First-principles data

[LAK on r²SCAN geometries] a-GaZnO (Ga:Zn = 1:5), Zn atom (bonded to 4 O at 1.96 to 2.01 Å) (the higher in coupling of 2 such), pristine, quenched model 7 (remark: such values missed their lab check; a learned potential made the glass): ⁶⁷Zn C_Q = 19.6 MHz
[HSE06 on r²SCAN geometries] a-GaZnO (Ga:Zn = 1:2), Zn atom (bonded to 4 O; 2.71 Å from the defect) at an O vacancy holding one H (charge -1; as H on metal; the missing O was bonded to 2 Ga and 1 Zn; nearest metals Zn at 1.8 Å, Ga at 1.9 Å, Ga at 2.1 Å, Zn at 2.7 Å and Ga at 3.4 Å) (remark: such values missed their lab check; a learned potential made the glass; metals trap two of the electrons, and in HSE06 such forms are almost never as stable as charge +1): ⁶⁷Zn C_Q = -18.2 MHz
[LAK on r²SCAN geometries] a-InZnO (In:Zn = 1:2), Zn atom (bonded to 4 O; 3.12 Å from the defect) at interstitial H (charge -1; as H on metal; nearest metals Zn at 1.6 Å, In at 1.8 Å, Zn at 2.4 Å, Zn at 2.9 Å and Zn at 3.1 Å) (remark: such values missed their lab check; a learned potential made the glass; usually not the lowest form at this charge; the sign means little, as η is near 1): ⁶⁷Zn C_Q = 19.8 MHz
[LAK on r²SCAN geometries] amorphous Ga-Zn oxide (Ga:Zn = 1:1), Zn atom (bonded to 4 O at 1.92 to 2.02 Å) (the higher in coupling of 2 such), defect-free, quenched sample 4 (remark: such values missed their lab check; a learned potential made the glass; the sign means little, as η is near 1): ⁶⁷Zn C_Q = 14.8 MHz
[LAK on r²SCAN geometries] a-InZnO (In:Zn = 1:3), Zn atom (bonded to 4 O; 3.76 Å from the defect) at an O vacancy (charge 0; the missing O was bonded to 4 Zn; nearest metals Zn at 1.6 Å, Zn at 1.8 Å, Zn at 1.9 Å, Zn at 2.1 Å and Zn at 3.5 Å) (remark: such values missed their lab check; a learned potential made the glass; the sign means little, as η is near 1): ⁶⁷Zn C_Q = 20.4 MHz
[r2SCAN] a-InZnO (In:Zn = 1:5), Zn atom (bonded to 4 O; 3.38 Å from the defect) at an O vacancy with one H 2.6 Å away (charge +1; as H on metal; the missing O was bonded to 1 In and 3 Zn; the metals nearest to the vacant site are Zn at 2.4 Å, Zn at 2.6 Å, Zn at 2.7 Å, In at 2.9 Å and Zn at 3.1 Å) (remark: such values missed their lab check; a learned potential made the glass; includes a lasting rearrangement of the glass): ⁶⁷Zn C_Q = -21.2 MHz, electric field gradient asymmetry parameter = 0.82
[r2SCAN] non-crystalline In–Ga–Zn oxide with [In]:[Ga]:[Zn] = 2:1:3, Zn atom (bonded to 4 O; 3.06 Å from the defect) at interstitial H (charge -1; as a hydroxyl; nearest metals Zn at 2.4 Å, Ga at 2.4 Å, In at 2.6 Å, In at 2.8 Å and Zn at 3.0 Å) (remark: such values missed their lab check; a learned potential made the glass; metals trap two of the electrons, and in HSE06 such forms are almost never as stable as charge +1): ⁶⁷Zn C_Q = -16.1 MHz, electric field gradient asymmetry parameter = 0.71